formula & symmetry & system & theory & result \\
\hline
Mg2Ir5AlB2 & P4/mbm & point defect Mg_Ir^{0} (4-fold site), periodic cell with 40 atoms & DFT-HSE06 & DOS within ~0.4 eV of E_F 0.179 states/eV per atom \\
Au2Ag7 & P-62m & (10-10) facet, thickness t = 20.6 Å & DFT-r2SCAN & average nearest-neighbor distance 2.802 Å; z_max − z_min of the slab's atomic positions 18.61 Å; minimum distance between any two atoms 2.759 Å \\
Ca2RhAgN & P4/mmm & - & MACE-MPA-0 (machine-learned potential) & shear modulus (VRH average) 33.72 GPa; Hill-averaged Young's modulus 87.10 GPa; C11 105.2 GPa; C12 22.58 GPa; C13 51.20 GPa; C33 227.1 GPa \\
La2ZnSi & P21/m & - & HISS & DOS within ~0.4 eV of E_F 0.682 states/eV per atom \\
BaPdP & I41md & (100) surface, 10.9 Å film & TM & DOS within ~0.2 eV of E_F 0.677 states/eV per atom \\
Pd2Si & P31m & point defect Fe_Pd (11-fold site), 1-in-18 replacement & DFT-r2SCAN & DOS within ~0.4 eV of E_F 0.245 states/eV per atom; near-E_F spin polarization -21.46 %; cell spin magnetic moment 2.476 μ_B; highest spin moment of any atom 2.638 μ_B \\
RhCoCu2Al6 & P3m1 & - & HSEsol & DOS within ~0.4 eV of E_F 0.249 states/eV per atom \\
PdCu8 & I4/mmm & (100) facet, thickness t = 7.6 Å & DFT-r2SCAN & theoretical band-gap energy 0.00 eV \\
Pt5NiGeSi2 & I-4m2 & (100) surface, 3.9 Å film & HISS & theoretical band-gap energy 0.00 eV \\
CaAl2Se4 & - & (100) film, about 7 Å thick (on the ordered crystal's own axes), with S for the outermost Se & HISS & theoretical direct gap E_g,dir 4.662 eV \\
ordered Ga0.625Al0.375As & P-4m2 & point defect Sn_Ga (site 2 of 2), 1-in-20 replacement & DFT-HSE06 & theoretical HOMO-LUMO gap 0.000 eV \\
ZrSn2S4Se2 & C2/m & 2D form, 1-layer & r2SCAN+D3(BJ) & EA 5.59 eV \\